We ran r2SCAN on LaIrSiP (P4/nmm, tetragonal) and found that its cell volume per atom is 20.0 Å3/atom.

We ran r2SCAN on K5AuO2Se (P4/mmm, tetragonal) and found that its elastic stiffness c33 is 72.32 GPa, its elastic stiffness c44 is 8.19 GPa, its ν_VRH is 0.297, its speed of sound (longitudinal, polycrystalline) is 3.675 km/s, its isotropic aggregate VS is 1.975 km/s and its Debye temperature derived from elastic moduli is 215.5 K.

We ran r2SCAN on PNi2GaO6 (R3, rhombohedral) and found that its compression modulus is 210 GPa.

When U2Ni3Al (P63/mmc) is calculated with optB86b-vdW, the density of states within about 0.4 eV of the Fermi energy is 1.760 states/eV per atom, the spin polarization near EF is 17.56 % and the maximum atom-resolved spin moment is 0.985 Bohr magnetons.

We ran evGW@r2SCAN on CaLaAgS2Se (Cmcm) and found that its calculated band gap is 3.37 eV.

When Ti2Nb2Cr6CoNi (P2/m, monoclinic) is calculated with r2SCAN+rVV10, the E_form is 0.06 eV per atom.

When La3BiSe2 (P-3m1, trigonal) (+0.5% biaxial strain in the (0001) plane) is calculated with PET-OMAD-S (machine-learned potential), the energy relative to the unstrained structure is 0.294 meV per atom and the half-trace of the in-plane stress tensor (compression negative) is 0.272 GPa.

We ran AM05 on barium metastannate (R-3, rhombohedral) and found that its Hill shear modulus is 36.92 GPa, its Young's modulus E in the Hill approximation is 98.02 GPa, its elastic stiffness c11 is 178.8 GPa, its elastic stiffness c12 is 95.84 GPa and its elastic stiffness c13 is 53.84 GPa. Experimentally, BaSnO3 (Pm-3m) has a shear modulus of 99.9 GPa (ceramic, 298 K, 95% dense). Experimentally, BaSnO3 (cubic, Pm-3m) has a Young's modulus of 244 GPa (ceramic).

We ran SevenNet-l3i5 (machine-learned potential) on CaYZn2Ga2 (P-3m1, trigonal) and found that its cell volume per atom is 21.3 Å3/atom.

When Ta2Al3 (Cmcm, orthorhombic) (at 10 GPa) is calculated with r2SCAN, the unit-cell parameter a is 2.775 angstrom, the cell parameter along the b axis is 25.36 angstrom, the c-axis lattice parameter is 4.362 angstrom, the theoretical density is 9.583 g cm⁻³, the nearest-neighbor distance averaged over all atoms is 2.597 angstrom and the minimum first-shell coordination distance d_min of Ta is 2.687 angstrom.

When Hf2MnFeIr2Al2 (P-4m2) is calculated with LDA, the net magnetic moment μ is 0.10 Bohr magnetons per atom.

When Ba2LaRuO6 (R-3, rhombohedral) (+3% uniaxial strain along [0001], other dimensions held) is calculated with GW (G0W0 from r2SCAN), the calculated band gap is 1.89 eV.

When MgSnBi2 (P4/mmm, tetragonal) (on the lattice of CdSnBi2) is calculated with r2SCAN, the nearest-neighbor distance averaged over all atoms is 3.273 angstrom and the average Mg-site bond length (10 nearest neighbors) is 3.326 angstrom.

We ran rMS-RPBEl on HgZn4Se4Te (R3m) (remark: doubtful: it includes the strain energy of another functional's geometry) and found that its E_form is -0.47 eV per atom.

We ran r2SCAN on TaV3Co4Si4 (Pm, monoclinic) and found that its cell volume per atom is 12.1 Å3/atom.

We ran HSE06+D3(BJ) on arsenic(II) sulfide (Cmc2_1, orthorhombic) (remark: doubtful: it includes the strain energy of another functional's geometry) and found that its E_form is 0.12 eV per atom. In experiments on As4S4 (realgar, P21/c), the formation enthalpy is -33.533 kcal/mol, or -0.18177 eV/atom (298 K).

We ran r2SCAN on SrNiSn3 (I4mm, tetragonal) and found that its density of states within about 0.2 eV of the Fermi energy is 0.332 states/eV per atom.

We ran r2SCAN on ZnSc2GeO6 (P4/mmm, tetragonal) and found that its theoretical density is 5.100 g cm⁻³, its nearest-neighbor distance averaged over all atoms is 1.970 angstrom, its unit-cell parameter a is 3.729 angstrom, its c-axis lattice parameter is 7.585 angstrom and its average Sc-site bond length (12 nearest neighbors) is 2.663 angstrom.

We ran r2SCAN+SOC on YZnSb (P6_3/mmc, hexagonal) and found that its cell volume per atom is 23.1 Å3/atom.

We ran HSE06 on Pb2ZnSnS4 (R-3m, rhombohedral) and found that its calculated direct gap Eg,dir is 0.610 eV.

We ran EAM (force field) on Pt2NiAl3 (P-4m2, tetragonal) and found that its cell volume per atom is 16.2 Å3/atom.

We ran LDA on KHgTe (C2/m, monoclinic) and found that its harmonic mean of the directional hole effective masses is 0.690 mₑ.

When krypton (P6_3/mmc, hexagonal) is calculated with rVV10, the calculated direct gap Eg,dir is 6.759 eV. In experiments on Kr (solid, Fm-3m), the band gap is 11.6 eV (single crystal).

When Li2RhGa (F-43m, cubic) (+2.4% biaxial strain in the (001) plane) is calculated with HSE12s, the calculated band gap is 0.00 eV.